DFT results

Au3Cu3Sn5Sb [P3m1] by MACE-MPA-0 (machine-learned potential) -> bulk modulus 69 GPa
HfAg [P4/nmm] by rVV10 -> volume 20.0 Å³/atom
VPtSi [F-43m] by SCAN (remark: doubtful: it includes the strain energy of another functional's geometry) -> formation energy -0.72 eV/atom
ScGeSbTe4 [I-4m2] by PET-MAD-S 1.6 (machine-learned potential) -> lowest optical phonon at the zone centre (negative if imaginary) -117.3 cm⁻¹
delafossite silver chromite [R-3m] by WC -> net magnetic moment 0.75 μB/atom
ZrGeSi4N8 [R3m], +2% (11-20) biaxial strain by WC -> calculated smallest direct gap 1.106 eV
InCu7O4 [C2/m] by MACE-MPA-0 (machine-learned potential) -> volume 14.4 Å³/atom
cobalt aluminide [C2/m] by DFT-PBE -> volume 12.2 Å³/atom